When the Zn-on-Li substitutional defect at the 180° ferroelectric domain wall parallel to (11-20) in R3c LiNbO3 (the Y wall, charge +1, defect at (0.25, 0.25, 0.25) of the non-polar parent's rhombohedral cell, one defect per 82 Å² of wall) is calculated with r²SCAN+rVV10, the shortest zinc bond at the most stable domain-wall position is 1.99 Å, the QB(Zn), lowest-energy site at the wall is 1.38 e, the shortest zinc bond in the energetically preferred domain is 2.00 Å and the net Bader charge of Zn in the lower-energy domain is 1.39 e.
When Zn_Ga at the 180° domain wall parallel to (10-10) in hexagonal wurtzite GaN (the zigzag inversion boundary IDB*, charge -1, one defect per 99 Å² of wall) is calculated with r²SCAN+rVV10, the shortest zinc bond at the most stable domain-wall position is 1.98 Å, the QB(Zn), lowest-energy site at the wall is 1.11 e, the shortest zinc bond in the energetically preferred domain is 2.01 Å and the net Bader charge of Zn in the lower-energy domain is 1.12 e.